First-principles data

At the DFT (r2SCAN) level, the (210) surface of Ni4Zn5As4 (space group P-43m) (no spin) shows a specific surface energy of 0.71 J/m^2.

According to DFT (r2SCAN), Ti5Os2O2 (space group I4/mmm) has a V/N of 12.7 Å³ per atom.

At the DFT (r2SCAN) level, BaCaSn intermetallic (space group Pnma) shows a G of 20 GPa and a Young's modulus E of 48 GPa.

At the DFT (r2SCAN) level, the (11-1) surface of Ba7Nb2O12 (space group P2/c) shows a specific surface energy of 0.74 J/m^2.